Simulation summary

r²SCAN+rVV10 predicts that a neutral vacant Si site in Ba4Ag4Si2Te9 (Pbam) (at the Si-rich extreme) has an energy of formation of 1.88 eV. r²SCAN+rVV10 with HSE06 band edges gives a native Sb interstitial in Na2AuSb (Cmcm) a N_unpaired (q = +1) of 0.00 and a N_unpaired (q = 0) of 1. r²SCAN+rVV10 with HSE06 band edges predicts that Sb substituting for Te in chalcopyrite AgAlTe2 has a (0/−) acceptor level above the valence band of 0.74 eV and a (0/−) acceptor level below the conduction band of 1.38 eV. DD-RSH-CAM predicts that Li on Zn's site in Zn2SnO4 (P4122) (site 4a at 0 0.22 0) has a (+/0) donor level above the valence band of 1.47 eV, a (+/0) donor level below the conduction band of 3.34 eV, a (0/−) acceptor level above the valence band of 1.94 eV and a (0/−) acceptor level below the conduction band of 2.87 eV. r²SCAN with HSE06 band edges gives a substitutional In atom in type-II clathrate Ge (Wyckoff position 96g (0.07, 0.07, 0.37)) a N_unpaired (q = 0) of 1 and a N_unpaired (q = -1) of 0.00. r²SCAN with HSE06 band edges predicts that Sb substituting for Si in Fe2TiSi (Fm-3m) (optimal growth conditions for forming the defect) has an E_form at the VBM (q = +1) of 0.64 eV and an E_form at the VBM (q = 0) of 2.57 eV. r2SCAN meta-GGA gives a BaCo2Ge2(001) slab (I4/mmm) (terminated by a half-occupied layer of Ba, with Ge beneath) an E_surf of 0.82 J/m². r²SCAN with HSE06 band edges predicts that Dy substituting for Ba in Ba3Hf2O7 (I4/mmm) (on the 4e position, fractional coordinates 0, 0, 0.19) (remark: further charges may be stable) has a N_unpaired (excluding 4f, q = +1) of 0.00 and a N_unpaired (excluding 4f, q = 0) of 1. HSE06 hybrid DFT predicts that an interstitial F atom complexed with an interstitial F atom in c-In2O3 (remark: F_i–F_i can rearrange into a lower defect) has a net magnetic moment of the defect with charge -1 of 1 Bohr magnetons and a net magnetic moment of the defect with charge -2 of 0 Bohr magnetons. r²SCAN with HSE06 band edges gives Mn substituting for Sn in Ag2MgSnS4 (I-4) (remark: further charges may be stable) a zero-phonon line (ZPL) for hole capture at q = -1 of 1.09 eV, a reorganization energy for hole capture by the q = -1 defect of 0.16 eV, an Eem (radiative h⁺ capture, initial charge -1) of 0.93 eV and a 300 K emission peak width (FWHM) for capture of a VBM hole by the -1 charge state of 0.21 eV. r²SCAN+rVV10 with HSE06 band edges predicts that F on Te's site in Cd4TeSe3 (P-43m) (in the growth that favours it most) (remark: further charges may be stable) has an E_form at the VBM (q = +1) of 0.07 eV, an E_form at the VBM (q = 0) of 1.46 eV and an E_form at the VBM (q = -1) of 2.96 eV. r2SCAN meta-GGA gives a TiV3O8(100) slab (Cm) (O-terminated, with V and 2 O beneath and, on the other side, O-terminated, with V beneath) a mean E_surf of 0.90 J/m² and a mean tensile surface stress averaged over in-plane directions of -0.2 N/m.